DFT results

| crystal | method | valence offset (film less substrate) [eV] | conduction offset (film less substrate) [eV] |
|---|---|---|---|
| Cc Cu2SnS3(010) on F-43m AlP(110) | r2SCAN+rVV10 with HSE06 band edges | 1.02 | -0.65 |
| cubic LaAlO3(110) deposited on Li2AgSb(110) | r2SCAN+rVV10 with HSE06 band edges | -4.65 | -0.44 |